Calculated properties

When LaYSc2O6 [Pmn21] is calculated with PBEsol, the energy of mixing ΔE_mix (reference states: LaScO₃ and YScO₃, both in space group Pnma) is 7.69 meV/atom.